Computed values

Compound; Case; Functional; Remark; ¹⁷O quadrupolar coupling constant C_Q [MHz]; Asymmetry parameter of the nuclear quadrupole interaction
a-InGaZnO4 (low density, 5.24 g/cc); O atom (bonded to 3 Ga at 1.85 to 1.92 Å), quenched, defect-free, sample ID 2; DFT-r2SCAN; "such values missed their lab check; a learned potential made the glass"; 5.90; 0.15